Calculations on the etch step (*Si)2(*SiCl)SiCl + H2O(g) + H2O(g) → (*Si)2(*SiCl)Si(OH) + HCl(g) + H2O(g) (H2O replacing Cl, with a second H2O as the proton's relay) on Si(100)-(2×1), with one Cl on each dimer atom (1.18 nm² cell) with r²SCAN+rVV10 (remark: its k-points omit Γ, so the gap may be too wide) yield a slab valence band maximum (VBM) including surface states, relative to vacuum, before reaction of -6.21 eV, an E_LUMO (slab, before reaction, vs. vacuum) of -4.71 eV, a slab HOMO energy vs. vacuum after reaction, with any gas-phase product removed of -6.08 eV and an E_LUMO − E_vac of the slab (after the step, any gaseous product desorbed) of -4.58 eV.